compound & space group & system & theory & calculated band-gap energy [eV] \\
\hline
YLaCl6 & P-6 & +3% biaxial strain in the (0001) plane & HSE03 & 5.09 \\